Simulation summary

We ran DFT (r2SCAN) on CuRuO3 (P-1) and found that its volume is 11 A^3/atom.